Simulation summary

Task: estimate the GGA-PBEsol result for ScPdIn2 (No. 63) (remark: without LO-TO splitting).
Answer: highest phonon wavenumber at q = 0 (without LO–TO splitting) 198 cm-1

Q: What does SOGGA give for an aluminum dopant on a gallium site in Y2GaTe (No. 15) (1 in every 10 substituted) (remark: doubtful: it includes the strain energy of another functional's geometry)?
A: The substitutional energy is 0.55 eV.

Q: What does HISS give for the (001) surface of Cr4AlTe8 (F-43m) (11.1 Å film)?
A: The calculated VBM–CBM gap is 0.00 eV.

Q: What does HSE give for Ca3InN3(0001) surface (No. 176) (film 10.0 angstroms in thickness)?
A: The surface energy σ is 0.56 J/m².

Task: estimate the MACE-MPA-0 (machine-learned potential) result for CaMn4Ge6 (No. 121) (remark: without LO-TO splitting).
Answer: highest phonon wavenumber at q = 0 (without LO–TO splitting) 294 cm-1

Task: estimate the TASK result for BaCaPb(100) surface (No. 62) (film 8.8 angstroms in thickness) (remark: doubtful: the cells may differ in a second way, such as a distortion that only some of them made, so their differences needn't come from the stated change).
Answer: work function 3.32 eV

Task: estimate the GGA-PBEsol result for an iodine dopant on a sulfur site in TiS (No. 187) (1 in every 27 substituted).
Answer: density of states within about 0.4 eV of the Fermi energy 0.340 states/eV per atom

As measured, Co2Al5 (P63/mmc) has a formation enthalpy of -70 kcal/mol (hexagonal).
Q: What does WC give for Co2Al5 (No. 194) (remark: doubtful: it includes the strain energy of another functional's geometry)?
A: The formation energy from the elements is -0.46 eV/atom.